The (010) surface of CaMnF6 (C2/m) (14.3 Å film) was studied in r2SCAN, where its surface energy σ equals 0.64 J/m^2.

monoclinic ScSnSbTe4 (Cm) was studied in r²SCAN+rVV10, where its electron effective mass m* equals 0.27 m₀.

A thin film exposing the (0001) face of Ag3Sn (approximately 7 Å thick, with In on the outermost Sn sites) was studied in LDA, where its E_vac − EF equals 4.76 eV.

Within HSE06, a palladium dopant on a rhodium site in orthorhombic Ir5Rh (Amm2) (sublattice concentration 1/6) is found to have a ΔE_sub of 0.50 eV.

TaNbZn2 (P4mm) was studied in PBEsol+DMFT, where its maximum PM-phase persistent d-shell moment equals 0.120 μB, its largest equal-time local magnetic moment of any d shell equals 1.758 μB and its quasiparticle mass renormalisation equals 1.051.

A neutral Pb vacancy (site 6 of 7) in Pb7SnSe3Te5 (P1) (32-atom cell, from the pure elements) was studied in PBEsol, where its formation energy equals 1.71 eV.

Sb substituting for Sn in GeSi5C5Sn (Pm) (1 in 4) was studied in r2SCAN, where its ΔE_sub equals 1.27 eV.

The (100) surface of HCdOF (Pmn21) (12.1 Å film) was studied in vdW-DF3-opt2, where its theoretical energy gap equals 2.01 eV.

rhombohedral Te2As2S (R-3m) was studied in LDA, where its harmonic mean of the directional hole effective masses equals 0.292 m₀, its isotropic shear modulus μ (Hill approximation) equals 26.65 GPa, its Young's modulus E in the Hill approximation equals 65.98 GPa, its elastic stiffness c11 equals 118.0 GPa and its elastic stiffness c12 equals 26.30 GPa.

Within r2SCAN, the (110) surface of cubic ThIrBi (F-43m) (4.8 Å thick) (remark: doubtful) is found to have a shortest interatomic distance of 2.560 angstrom.

Y2CuAl3 (P63/mmc) was studied in r²SCAN+D3(BJ)-ATM, where its mean atomic volume equals 19.0 Å^3/atom.

Within LDA, orthorhombic cobalt sulfarsenide (CoAsS) (Pca2_1) (remark: doubtful: it includes the strain energy of another functional's geometry) is found to have an enthalpy of formation of -0.63 eV per atom.